Simulation summary

Within HSE06 hybrid DFT, a neutral Cu antisite on the In site (Cu_In) in Cu2InO4 [No. 88] (supercell of 28 atoms) is found to have a net spin moment of the cell of 2 μB and a largest spin moment on one atom of 0.770 μB.
Within HSE06 hybrid DFT, a neutral Fe vacancy (12-fold site) in ZrFe6P4 [P-6m2] (33-atom cell) is found to have a density of states within about 0.4 eV of the Fermi level of 0.273 states/eV per atom.
La2Sc [No. 155] was studied in r2SCAN+SOC, where its density of states within about 0.2 eV of the Fermi level equals 1.478 states/eV per atom.
Within HSE06 hybrid DFT, a substitutional Ag impurity at the Mg site (Ag_Mg) (site 1 of 2) in MgHgS2 [No. 1] (on 1 of 8 sublattice sites) (remark: doubtful: the cells may differ in a second way, such as a distortion that only some of them made, so their differences needn't come from the stated change) is found to have a calculated widest gap near the Fermi level of 1.730 eV.
Within r2SCAN meta-GGA, Gd3BiO7 [Cmcm] is found to have a largest spin moment on one atom of 6.749 μB.
Within DFT (PBEsol), BaAu2SnSb (100) [No. 119] (9.4 Å slab) is found to have a density of states within about 0.2 eV of the Fermi level of 0.529 states/eV per atom.
Pt2CuAl [No. 139] was studied in MACE-MPA-0 (machine-learned potential), where its elastic constant C44 equals 84.07 GPa, its Poisson's ratio (Hill average) equals 0.345, its longitudinal speed of sound in a polycrystal equals 4.501 km/s, its transverse speed of sound in a polycrystal equals 2.189 km/s and its elastic Debye temperature equals 303.2 K.
Within HSE06 hybrid DFT, FePt5 (110) [No. 123] (7.7 Å slab) (remark: doubtful: it includes the strain energy of another functional's geometry) is found to have a surface energy of 2.01 J/m².
Within r2SCAN meta-GGA, MoRu4Co3 [No. 35] is found to have a density of states within about 0.4 eV of the Fermi level of 0.979 states/eV per atom, a spin polarisation near the Fermi level of -7.48 % and a largest spin moment on one atom of 1.480 μB.
Ca2Pd6Sn [No. 164] was studied in PET-MAD-S 1.6 (machine-learned potential), where its elastic constant C44 equals 17.39 GPa, its Poisson's ratio (Hill average) equals 0.392, its longitudinal speed of sound in a polycrystal equals 4.051 km/s, its transverse speed of sound in a polycrystal equals 1.705 km/s and its elastic Debye temperature equals 215.1 K.
In the lab, undoped MgSiO3 (enstatite, Pbca) shows a band gap of 8.8 eV (300 K, normal-incidence specular reflectance). Within GW (G₀W₀@r2SCAN), Br substituting for O (4-fold site) in bridgmanite (MgSiO3) [Pnma] (1 in 24) is found to have a calculated widest gap near the Fermi level of 5.439 eV and a calculated gap between filled and empty levels of 1.513 eV.
Within DFT (PBEsol), Sc substituting for Sn (site 2 of 2) in SnSiGe2 [R3m] (1 in 8) is found to have a substitution energy of 0.50 eV.
Gd2Co2Pb5Si [No. 38] was studied in DFT (PBEsol), where its mean distance from Pb to its nearest neighbour equals 2.493 Å.
V9Mo2 [No. 12] was studied in r2SCAN+SOC, where its density of states within about 0.4 eV of the Fermi level equals 1.297 states/eV per atom.
Ag3SiTe4 [Pmn21] was studied in r2SCAN meta-GGA, where its lattice constant a equals 8.597 Å, its lattice constant b equals 7.669 Å, its lattice constant c equals 7.384 Å, its density equals 5.881 g/cm³, its mean distance to the nearest neighbour equals 2.618 Å and its shortest distance between two atoms equals 2.531 Å.
Zr2TiSnO8 [No. 51] was studied in DFT (PBEsol), where its volume equals 12.0 Å³ per atom.
Within DFT-LDA, a film, in (110) orientation, of WRh8 (approx. thickness: 11 Å, orientation: {100} (parent cubic basis), substitution: Pd for outermost Rh) is found to have a work function of 5.12 eV.
Within MACE-MPA-0 (machine-learned potential), GdYCuO4 [No. 63] is found to have a bulk modulus of 151 GPa.
A neutral La antisite on the Au site (La_Au) in La2AuGe [No. 123] (vs. pure elements, 32 atoms/cell) was studied in r2SCAN meta-GGA (remark: doubtful: it includes the strain energy of another functional's geometry), where its defect formation energy equals 2.54 eV.
Within HSE06 hybrid DFT, the (001) surface of Ti5C4O [Immm] (7.6 Å film) is found to have a calculated band gap of 0.00 eV.
Ti4Pd [No. 139] was studied in r2SCAN meta-GGA, where its density of states within about 0.2 eV of the Fermi level equals 1.278 states/eV per atom.
TaRu3Si2 [No. 123] was studied in HISS, where its volume equals 13.1 Å³ per atom.
A neutral H interstitial in Pd3AgCu2 [P4/mmm] (24-atom cell) was studied in r2SCAN meta-GGA, where its largest shift of a host atom equals 0.107 Å.
Within r2SCAN+D3(BJ)-ATM, the (11-20) surface of BaZnSi [P63/mmc] (8.6 Å film) is found to have an electron affinity of 2.86 eV.